Calculations on monoclinic Ac5Rh2 (No. 15) with r²SCAN yield a formation energy of -0.50 eV per atom.

Calculations on monoclinic Fe21Ga7O40 (No. 5) with r²SCAN+U yield a formation energy of -1.77 eV per atom.

With r²SCAN, we obtain for tetragonal W2RhZn (No. 129) a formation energy of -0.07 eV per atom.

Calculations on Co12Ni10PtB6 (Fm-3m) with r²SCAN yield a maximum on-site magnetic moment of 1.70 μ_B, a μ_0M_s of 0.92 T, a spin polarization ratio at the Fermi energy (absolute value) of 66 % and a magnetic energy difference ΔE = E_other − E_FM (lowest-energy other order) of 74 meV per magnetic atom.

With r²SCAN, we obtain for Nb4VN6 (P6322) a formation energy of -1.26 eV per atom.

With HSE06, we obtain for Zn3MoO6 (R3) a calculated E_g^dir of 3.23 eV.

Calculations on tetragonal ordered HgSn0.5Ge0.5As2 (No. 82) with r²SCAN+rVV10 yield a magnetization M of 0.00 μB/atom.

With r²SCAN, we obtain for monoclinic Dy2Mo3Si4 (No. 14) a crystal density of 8.02 g/cm3, an energy relative to competing phases of -74 meV/atom and an electronic DOS g(E_F) of 0.33 per eV per atom.